crystal; space group; case; theory; remark; result
MgYAuAg; -; (110)-oriented slab, ≈7 Å thick, Ag → Cu substitution at the outermost Ag sites; r2SCAN; -; work function 3.29 eV
tetragonal LuAlH5F; I4mm, tetragonal; -; PBEsol+D3(BJ); -; mean electron mass 0.71 electron masses
monoclinic Cs2AlGaH4; Pm, monoclinic; -; LDA; doubtful: it includes the strain energy of another functional's geometry; energy of mixing from CsAlH2 and CsGaH2 in the Cmcm structure -5.168 meV/atom
tetragonal Pt7Cu5; P4mm, tetragonal; -; HSE06; -; density of states within about 0.4 eV of the Fermi level 0.611 states/eV per atom
orthorhombic YLuNi2In4; Amm2, orthorhombic; -; HSE06; -; volume 20.3 Å³ per atom
tetragonal TiCu8; I4/mmm, tetragonal; manganese atom occupying a copper lattice site (Mn_Cu) (next to 10 Cu and 2 Ti), 1/24 substitution; HSE06; -; "density of states within about 0.4 eV of the Fermi level 0.358 states/eV per atom; spin polarisation near the Fermi level 18.71 %; largest spin moment on one atom 4.006 μB"
cubic Cs2LiCoC6N6; Fm-3m, cubic; neutral nitrogen antisite on the carbon site (N_C), 32-atom supercell, elemental reference states; r2SCAN; -; defect formation energy 0.34 eV
monoclinic strontium metavanadate; C2/m, monoclinic; -; HSE06; -; calculated band gap 3.99 eV